With DFT-r2SCAN, we obtain for Ge at the (20-21)[1-210] symmetric tilt grain boundary in hcp Ru (substituting for Ru 2.4 Å from the boundary plane, one solute atom per 0.72 nm²) (remark: this method missed its lab check) a segregation energy relative to a substitutional site in bulk Ru (negative = favorable segregation) of -0.07 eV.